{"compound": "PbGe", "space_group": "F-43m", "system": "using the SnGe cell parameters", "method": "PBE+SOC", "density of electronic states g(E) within roughly 0.2 eV on either side of the Fermi level [states/eV per atom]": 0.129}
{"compound": "TiCo6Si2Ge4", "space_group": "P-6m2", "method": "DFT (LDA)", "ΔEf [eV/atom]": -0.51}
{"compound": "Ta2NbW2C5", "space_group": "R-3m", "system": "ε_biax = +1.5% in the (0001) plane", "method": "DFT-PBEsol", "remark": "doubtful", "density of electronic states g(E) within roughly 0.2 eV on either side of the Fermi level [states/eV per atom]": 0.349}
{"compound": "Fe2CoMn", "space_group": "R3m", "system": "-0.5% biaxial strain in the (0001) plane", "method": "CHGNet 0.3.0 (machine-learned potential)", "cell volume per atom [Å3/atom]": 10.6}